Within r²SCAN, Al_La-Zr_La in hexagonal lanthana (P-3m1) (net charge +1 e) (remark: such values missed their lab check, which had only other elements) is found to have a lanthanum 3d initial-state core-level shift (CLS) in binding energy with respect to the pristine crystal, for the one atom with the lower value among 2 inequivalent types 3.1 Å from the center of the defect of 0.33 eV, an initial-state La 3d core-level binding energy shift relative to the pristine crystal for an atom 3.1 Å from the defect center (higher value of 2 inequivalent site types at that distance) of 0.39 eV, a La 3d binding energy shift relative to defect-free bulk in the initial-state approximation (single atom 4.2 Å from the defect centre) of 0.35 eV and a La 3d binding energy shift relative to defect-free bulk in the initial-state approximation (single atom 4.9 Å from the defect centre) of 0.36 eV.